First-principles data

V_O with 2 added H near the a-HfO$_{2}$/a-SiO$_{2}$ interface, a-HfO$_{2}$ side of interface 1, d = 2.7 Å / TASK (remark: one site in one model; a metastable level in HSE06; the glass itself may hold the carrier; the passivant doesn't stay bonded at the defect; the same calculation in HSE06 missed its lab check) / (+3/+2) charge transition level above the a-HfO$_{2}$ VBM 0.44 eV
Hf on Al's site near the interface of amorphous HfO2 on amorphous Al2O3, 0.4 Å into the amorphous Al2O3 from interface 1, at a site bonded to 5 O / HISS (remark: one site in one model; not converged with the cell's size; the same calculation in HSE06 missed its lab check) / (+1/0) charge transition level above the a-HfO$_{2}$ VBM 5.04 eV / (0/-1) charge transition level above the a-HfO$_{2}$ VBM 5.15 eV